Calculations on a near-interface Si vacancy, SiO2 on the polar faces of 4H SiC, model no. 4 (6.4 Å into the 4H-SiC from interface 2, the C face, (000-1), of 4H-SiC against SiO2, at a site bonded to 4 C, Fermi level at the VBM of 4H-SiC, against Si) with r²SCAN (remark: one site in one model; the defect moves or rebonds away from this site; a broken-symmetry spin state; not checked against measurements) yield an E_form(q = 0) of 7.31 eV.